Computed values

Compound; Space group; System; Theory; Remark; Result
WC-type NbN; -; Pt on the Nb site, sublattice concentration 1/18; AM05; doubtful: it includes the strain energy of another functional's geometry; substitution energy 4.61 eV
Sc3NiAl3Si2; #189; -; PET-OMat-S (machine-learned potential); -; lowest optical phonon at the zone centre (negative if imaginary) 159.2 cm⁻¹